TaPbSe<sub>2</sub> (P-6m2) (under 3 GPa) was studied in GGA-PBEsol, where its basal-plane ρλ equals 13.43 10⁻¹⁶ Ω m² and its product of resistivity and electron mean free path along the c direction equals 53.97 10⁻¹⁶ Ω m².